Calculated properties

According to HSE06-D3//r²SCAN+rVV10, F₂(ads) on a-SiO₂, Si-CH₃ site density 4.1 /nm² (coverage 0.69 per nm², reacted: split into F (on Si) and CH3F (with CH3 from the surface, unbound), 1 F-F bond opened) (remark: not checked against measurements; one small patch, and a learned potential made the glass; other products may be lower) has a reactive chemisorption energy, gas-phase reference (negative = exothermic) of -6.39 eV.